First-principles data

| Crystal | Case | Functional | Result |
|---|---|---|---|
| [In(C2H3N3)(OH)(H2O)4]2+ in water | octahedral, singlet, ligand bound by 1 ring N, protonated at ring N; ligand, in any protonation state: 1,2,4-triazole | ωB97M-V/SMD//B3LYP-D4 with no outer waters | In–N(ring) Wiberg bond index 0.37; indium–hydroxo Wiberg bond order (WBO) 0.61; Wiberg bond index (WBI) of the In–water bond 0.28 |
| aqueous [In(CH3N5)(OH)2(H2O)3]⁺ | distorted octahedral, singlet, ligand bound by 1 ring N, protonated at ring N; ligand, in any protonation state: 5-aminotetrazolate | ωB97M-V/SMD//B3LYP-D4 with no outer waters | In–N(ring) Wiberg bond index 0.35; min. In–O(hydroxo) Wiberg bond order (WBO) 0.51; greatest Wiberg bond index from In to a hydroxido ligand 0.58; smallest Wiberg bond order among the In–OH2 bonds 0.24; In–H₂O Wiberg bond order (highest value) 0.25 |